gas-phase DEA channel InCl(NH2) + e⁻ → InCl + NH2⁻ by r²SCAN-D4//ωB97X-D3(BJ) (remark: not checked against measurements) -> minimum energy thermochemically required for the reaction at 0 K 0.44 eV
wurtzite gallium(III) nitride, molybdenum substituting for gallium (MoGa), defect charge +3, conc. 1E20 cm-3, w/o free-carrier scattering, directional avg. by HSE06 (partly with r²SCAN force constants) + T-matrix and Boltzmann transport (remark: the same calculation in r2SCAN missed its lab check on dopants that give free carriers; the defect's scattering is probably a little low; from a small supercell, whose images affect the defect strongly) -> LTC at 300 K with a 20 nm boundary MFP 14.8 W/m-K, LTC at 300 K with a 100 nm boundary MFP 30.6 W/m-K, LTC at 300 K with a 1000 nm boundary MFP 62.6 W/m-K